According to the RPA on formation and cohesion (on r2SCAN's orbitals), rhombohedral Rh2CuGa4 [No. 160] has a formation energy in the random phase approximation of -0.47 eV per atom and a RPA atomization energy per atom of 4.11 eV per atom.
At the r²SCAN level, the (100) surface of PbHf7Zr8O32 [I-42m] shows a surface energy per unit area of 2.10 J/m^2.
According to HSE06, orthorhombic ZrMoN2 [No. 62] has a calculated band-gap energy of 0.00 eV.
According to r²SCAN, rhombohedral KNa2Cu3P2 [No. 166] has a ρ_calc of 3.60 g/cm³, a formation energy ΔEcp relative to the most competing phases of -28 meV atom⁻¹ and a cohesive energy per atom of 3.12 eV per atom.
According to r²SCAN, orthorhombic Mn2Fe2Rh5Hg3 [No. 25] has an average volume per atom of 16.1 Å3/atom.
At the r²SCAN level, monoclinic Rb3PbLa4Ta5O21 [No. 11] shows a ρ_calc of 6.61 g/cm³, a formation energy ΔEcp relative to the most competing phases of 45 meV atom⁻¹ and a cohesive energy per atom of 6.63 eV per atom.
According to r²SCAN, tetragonal LuZn(PO4)(SO4) [No. 119] has a magnetization M of 0.00 Bohr magnetons per atom.
At the r²SCAN level, the (110) surface of PbCu16Zn8Si7Te32 [P-42m] shows a surface energy per unit area of 0.40 J/m^2.
At the r²SCAN level, an orthorhombic Ag2O3(310) slab [No. 43] shows a surface energy per unit area of 1.07 J/m^2.
At the r²SCAN level, a β-MgMoO4(110) slab [No. 12] shows an electron affinity at the semilocal level of 2.98 eV and a semilocal ionization energy of 7.27 eV.
At the HSE06 level, orthorhombic HgAlPSe [No. 29] shows a calculated minimum direct energy gap of 2.08 eV and a calculated Eg^SOC of 2.02 eV.
According to r²SCAN, a trigonal Zr3TlC2Sb(0001) slab [No. 156] has a surface energy per unit area of 0.35 J/m^2.